Within r²SCAN, HfCuSiAs (space group P4/nmm) is found to have an electric field gradient V_zz at Hf of 4.25 ×10²¹ V/m², a η_Q(Hf) of 0.00, a magnitude of e²qQ/h at the Hf site of 346 MHz, a frequency of the uppermost Hf NQR line of 74.1 MHz, an electric field gradient V_zz at Cu of 1.70 ×10²¹ V/m² and a η_Q(Cu) of 0.00.

Within r2SCAN+rVV10, orthorhombic C₅H₅NO₅S (space group P2₁2₁2₁) is found to have an electric field gradient V_zz at N of 8.45 ×10²¹ V/m², a η_Q(N) of 0.96, a magnitude of e²qQ/h at the N site of 4.17 MHz, a frequency of the uppermost N NQR line of 4.13 MHz, an electric field gradient V_zz at S of 6.47 ×10²¹ V/m² and a η_Q(S) of 0.73.

Within r2SCAN+rVV10, monoclinic C₂H₆F₃NOSi (space group P2₁/c) is found to have an electric field gradient V_zz at N of 11.8 ×10²¹ V/m², a η_Q(N) of 1, a magnitude of e²qQ/h at the N site of 5.82 MHz, a frequency of the uppermost N NQR line of 5.82 MHz, an electric field gradient V_zz at Si of -2.07 ×10²¹ V/m² and a η_Q(Si) of 0.15.

C10H10Br2CdN2S2 (space group Fdd2) was studied in r2SCAN+rVV10, where its electric field gradient V_zz at N equals -2.96 ×10²¹ V/m², its η_Q(N) equals 0.84, its magnitude of e²qQ/h at the N site equals 1.46 MHz, its frequency of the uppermost N NQR line equals 1.40 MHz, its electric field gradient V_zz at Cd equals -5.86 ×10²¹ V/m² and its η_Q(Cd) equals 0.46.

tetragonal Ta₂NbMn (space group P4/mmm) was studied in r²SCAN, where its electric field gradient V_zz at Ta equals 5.24 ×10²¹ V/m², its η_Q(Ta) equals 0.00, its magnitude of e²qQ/h at the Ta site equals 401 MHz, its frequency of the uppermost Ta NQR line equals 86.0 MHz, its electric field gradient V_zz at Nb equals 3.12 ×10²¹ V/m² and its η_Q(Nb) equals 0.00.

Within r²SCAN, CaCuP2O7 (space group P21/c) is found to have an electric field gradient V_zz at Ca of -0.94 ×10²¹ V/m², a η_Q(Ca) of 0.96, a magnitude of e²qQ/h at the Ca site of 0.924 MHz, a frequency of the uppermost Ca NQR line of 0.178 MHz, an electric field gradient V_zz at Cu of -17.3 ×10²¹ V/m² and a η_Q(Cu) of 0.04.

monoclinic V₂WMoC₃ (space group Cm) was studied in r²SCAN, where its electric field gradient V_zz at W equals -10.7 ×10²¹ V/m², its η_Q(W) equals 0.28, its electric field gradient V_zz at Mo equals -3.35 ×10²¹ V/m², its η_Q(Mo) equals 0.78, its magnitude of e²qQ/h at the Mo site equals 1.78 MHz and its frequency of the uppermost Mo NQR line equals 0.489 MHz.

Within r²SCAN, tetragonal MgPtZn₂ (space group I4/mmm) is found to have an electric field gradient V_zz at Mg of 2.07 ×10²¹ V/m², a η_Q(Mg) of 0.00, a magnitude of e²qQ/h at the Mg site of 9.97 MHz, a frequency of the uppermost Mg NQR line of 2.99 MHz, an electric field gradient V_zz at Zn of -3.64 ×10²¹ V/m² and a η_Q(Zn) of 0.00.

Within r2SCAN+U, orthorhombic calcium ferrate(IV) (CaFeO₃) (space group Imma) is found to have an electric field gradient V_zz at Ca of -2.00 ×10²¹ V/m², a η_Q(Ca) of 0.45, a magnitude of e²qQ/h at the Ca site of 1.97 MHz, a frequency of the uppermost Ca NQR line of 0.413 MHz, an electric field gradient V_zz at Fe of 0.31 ×10²¹ V/m² and a η_Q(Fe) of 0.60.

tetragonal RuBiAsO (space group P4/nmm) was studied in r²SCAN, where its electric field gradient V_zz at O equals -1.56 ×10²¹ V/m², its η_Q(O) equals 0.00, its magnitude of e²qQ/h at the O site equals 0.963 MHz and its frequency of the uppermost O NQR line equals 0.289 MHz.

monoclinic RbK(NH₂)₂ (space group Pm) was studied in r2SCAN+rVV10, where its electric field gradient V_zz at Rb equals -0.97 ×10²¹ V/m², its η_Q(Rb) equals 0.72, its magnitude of e²qQ/h at the Rb site equals 3.14 MHz, its frequency of the uppermost Rb NQR line equals 1.70 MHz, its electric field gradient V_zz at K equals -0.21 ×10²¹ V/m² and its η_Q(K) equals 0.32.

tetragonal Ra₂UTiO₆ (space group I4/mmm) was studied in r2SCAN+U, where its electric field gradient V_zz at Ra equals -1.31 ×10²¹ V/m², its η_Q(Ra) equals 0.05, its electric field gradient V_zz at Ti equals 2.95 ×10²¹ V/m², its η_Q(Ti) equals 0.02, its magnitude of e²qQ/h at the Ti site equals 17.6 MHz and its frequency of the uppermost Ti NQR line equals 3.78 MHz.